r2SCAN+U predicts that CdPu4O12 (C2/m, no. 12) has an E_f of -2.54 eV atom⁻¹.
r2SCAN gives CaPt3As (I4mm, no. 107) an E_f of -0.78 eV atom⁻¹.
r2SCAN+rVV10 predicts that C30H28CuN8O6S2 (P-1, no. 2) has an E_f of -0.09 eV atom⁻¹.
r2SCAN gives HfNb2Sn (P4/mmm, no. 123) an E_f of -0.20 eV atom⁻¹.
r2SCAN+rVV10 gives Cs3CuCd2Br9 (P-3m1) an E_f of -1.33 eV atom⁻¹.
r2SCAN predicts that La3Pd2Sn2 (Pbcm) has an E_f of -0.94 eV atom⁻¹.
r2SCAN predicts that Sc2Hf3Co2 (C2/m, no. 12) has an E_f of -0.17 eV atom⁻¹.
r2SCAN predicts that MgSn(CO3)2 (R-3, no. 148) has an E_f of -1.77 eV atom⁻¹.